Simulation summary

| compound | case | functional | remark | energy relative to the average of the two neighboring charge states (positive if this form is never stable) [eV] |
|---|---|---|---|---|
| InGaZnO₄ (amorphous, quench rate = 270 K/ps) | O vacancy holding one H (charge 0; as H on metal; the missing O was bonded to 2 In and 1 Ga; nearest metals Ga at 1.7 Å, In at 2.3 Å, In at 3.3 Å, Ga at 3.5 Å and Zn at 3.7 Å) | hybrid DFT (HSE06) | not checked against measurements; a learned potential made the glass | 1.26 |